Simulation summary

Formula & Space group & System & Theory & Remark & Result \\
\hline
V2Al3 & C2/m & Ge substituting for Al (14-fold site), 5.56% Ge & PBEsol & doubtful: the average over energy may be far from the value at the Fermi level itself, and can even change the other way & DOS within ~0.4 eV of E$_F$ 0.488 states/eV per atom \\
YCuSi & P63/mmc & Al substituting for Si, 1 in 8 & r²SCAN & - & DOS within ~0.4 eV of E$_F$ 0.406 states/eV per atom \\
orthorhombic Y$_4$CuSn$_8$ & Pmm2 & - & PBEsol & doubtful & DOS within ~0.4 eV of E$_F$ 0.368 states/eV per atom \\
delta-Pd$_2$Al$_3$ & - & germanium at the palladium position, 3.57% Ge doping & LDA & - & DOS within ~0.4 eV of E$_F$ 0.224 states/eV per atom \\
RhP3 & Im-3 & Ag substituting for Rh, 1 in 8 & OFR2 & - & DOS within ~0.4 eV of E$_F$ 0.184 states/eV per atom \\
trigonal WTiSi$_2$C$_4$ & P3m1 & tin at the silicon position (site 2 of 2), 5.56% Sn doping & HSE06 & doubtful: the cells may differ in a second way, such as a distortion that only some of them made, so their differences needn't come from the stated change & DOS within ~0.4 eV of E$_F$ 0.135 states/eV per atom \\
EuMg2Sb2 & P-3m1 & - & r²SCAN & - & DOS within ~0.4 eV of E$_F$ 1.276 states/eV per atom; electron spin polarization in an energy window around E$_F$ 98.39 %; highest spin moment of any atom 6.562 Bohr magnetons \\
1T'-TaTe$_2$ & C2/m & selenium at the tellurium position (site 3 of 3), 1-in-18 replacement & r2SCAN+SOC & - & DOS within ~0.4 eV of E$_F$ 0.375 states/eV per atom \\
Hf2Zr2N3 & P-1 & neutral N vacancy (next to 3 Hf and 3 Zr), 28-atom cell & BEEF-vdW & - & DOS within ~0.4 eV of E$_F$ 0.419 states/eV per atom \\
tetragonal Ca$_2$CoSn$_8$ & P4/mmm & neutral tin on the calcium site, 33-atom host supercell & AM05 & - & DOS within ~0.4 eV of E$_F$ 0.462 states/eV per atom \\
monoclinic Ti$_7$CN$_6$ & C2/m & neutral nitrogen monovacancy (site 2 of 3), 42-atom host supercell & r²SCAN & - & DOS within ~0.4 eV of E$_F$ 0.392 states/eV per atom \\
Sr2Pd4InAs3 & C222 & Na substituting for Sr, 1 in 6 & HSE06 & - & DOS within ~0.4 eV of E$_F$ 0.417 states/eV per atom \\
cubic Cu$_3$NiSe$_4$ & P-43m & - & PBEsol & - & DOS within ~0.4 eV of E$_F$ 0.806 states/eV per atom; isotropic shear modulus μ (Hill approximation) 13.30 GPa; modulus of elasticity (Hill average) 34.60 GPa; elastic stiffness c11 49.18 GPa; elastic stiffness c12 18.87 GPa; elastic stiffness c44 12.19 GPa \\
rhombohedral Sc$_4$IrCu$_2$Al & R-3m & palladium at the copper position, 1-in-8 replacement & SOGGA11 & - & DOS within ~0.4 eV of E$_F$ 0.605 states/eV per atom \\
tetragonal ordered Hf$_{0.5}$Ti$_{0.5}$VGe & I4mm & - & HSE06 & - & DOS within ~0.4 eV of E$_F$ 0.415 states/eV per atom \\
Hf2TlC & P63/mmc & N substituting for C, 1 in 8 & HSE03 & - & DOS within ~0.4 eV of E$_F$ 0.222 states/eV per atom \\